Calculated properties

We ran PBE+D3(BJ) on LaGaSe3 [R3c] (remark: doubtful: it includes the strain energy of another functional's geometry) and found that its relative energy E_rel (reference: R-3c structure) is 44.12 meV atom⁻¹.
We ran DFT-PBEsol on NiAlF5 [C2/m] (-1.6% biaxial strain in the (001) plane) and found that its magnetization M is 0.00 μ_B/atom.
We ran DFT-PBEsol on Yb2RbTlS2Se2 [R3m] (-3.6% biaxial strain in the (0001) plane) and found that its perpendicular strain ε_⊥ along the (0001) normal is 3.386 %.
When Cd4Hg4S7Se [Pm] (-0.5% biaxial strain in the (001) plane) is calculated with DFT-PBEsol (remark: doubtful: the gap is so narrow that the bands may be crossed or inverted), the calculated minimum direct band gap is 0.051 eV.
When YBi2FeO6 [R3] (on the lattice of LaBi2FeO6) is calculated with PBE0, the highest spin magnetic moment among all atomic sites is 4.203 μB.
We ran PET-OMAD-S (machine-learned potential) on YAlN2 [P-4m2] (Pm order with 67% unlike pairs) and found that its V/N is 13.8 Å³ per atom.
When PdBr2 (palladium(II) bromide) [R-3m] is calculated with DFT (LDA) (remark: doubtful: the cell is unstable against strain in DFT), the elastic stiffness coefficient c44 is 10.53 GPa and the ν_VRH is 0.388.
When ScCu2InO4 [P-3m1] is calculated with DFT-PBEsol, the calculated energy gap is 0.73 eV.
When ZrTa2Nb3N6 [C2/m] is calculated with rev-vdW-DF2 (remark: doubtful: the cell's symmetry or starting geometry may have kept it from a lower structure), the DOS near E_F (about ±0.4 eV) is 0.428 states/eV per atom.
We ran PW91 on Co4HfZrSi4 [Cmmm] (at 10 GPa) and found that its DOS near E_F (about ±0.2 eV) is 0.487 states/eV per atom.
When Mo3VS8 [Imm2] is calculated with GFN1-xTB (tight binding) (remark: doubtful: it relaxed to a cell whose proportions differ from the given one's by over 8%), the V/N is 17.2 Å³ per atom.
When InBAsP [Pmn21] is calculated with PET-OMat-S (machine-learned potential) (remark: without LO-TO splitting), the top zone-centre optical mode is 655 1/cm.